RbBeP (Pmn21) by HSE06 -> calculated E_gap 1.75 eV
MgCuAs (Pmmm) by r2SCAN -> mass per unit volume 5.14 g cm⁻³, decomposition energy ΔE_d (compound minus competing phases) 94 meV per atom, crystal binding energy relative to isolated atoms 3.18 eV per atom, density of states at the Fermi energy 0.33 per eV per atom
KTiTaO5 (C2/m) by r2SCAN -> volume 14.3 Å3/atom
BaYCuS3 (Cmcm) by HSE06 -> calculated min. direct gap 2.41 eV, mass per unit volume 4.61 g cm⁻³, decomposition energy ΔE_d (compound minus competing phases) -65 meV per atom
YF3 (P63/m) by HSE06 -> calculated min. direct gap 10.61 eV, mass per unit volume 4.49 g cm⁻³, decomposition energy ΔE_d (compound minus competing phases) 6 meV per atom; vs experiment: YF3 (Pnma): density = 5.07 g/cm³
Cs2CeO3 (Cmc21) by r2SCAN -> volume 24.1 Å3/atom
SrLaTcN4 (Pnma) by r2SCAN+rVV10 -> ΔE_f -1.11 eV per atom
Li3AsO4 (Pmn21) by r2SCAN -> calculated min. direct gap 5.36 eV
orthorhombic LaYO3 (Pnma) by diffusion Monte Carlo on cohesion (with LDA's fixed nodes) -> DMC atomization energy per atom 7.18 eV per atom
FeVF6 (P21/c), element: Fe by PBEsol+U+V (U and V by linear response) -> maximum atomic moment m_max within PBEsol+U+V 3.99 μB
Ca3Bi6Te2Cl8 (R-3m) by r2SCAN+rVV10 -> mass per unit volume 5.33 g cm⁻³, decomposition energy ΔE_d (compound minus competing phases) 56 meV per atom, crystal binding energy relative to isolated atoms 3.47 eV per atom
K3YF6 (Fm-3m) by HSE06 -> volume 20.3 Å3/atom
La2O2Cl (I4/mmm) by r2SCAN+rVV10 -> mass per unit volume 5.14 g cm⁻³, decomposition energy ΔE_d (compound minus competing phases) 40 meV per atom, crystal binding energy relative to isolated atoms 6.46 eV per atom
ordered BaZr0.5Ti0.5O3 (P4mm) by HSE06 -> magnetic moment 0.00 μ_B/atom
LiSc2Cl6 (P42/mnm) by r2SCAN (remark: the magnetic order is undecided) -> maximum local magnetic moment 0.33 μB, μ_0M_s 0.06 T, lowest energy among non-FM spin configurations, referenced to FM 1 meV per magnetic atom
Hg2OBr (C2/c) by r2SCAN+D4 -> ΔE_f -0.38 eV per atom